monoclinic FeAsO4(001) surface (P2_1/c), 11.0 Å slab | r²SCAN (remark: not the ground state) | E_vac − E_CBM: 6.19 eV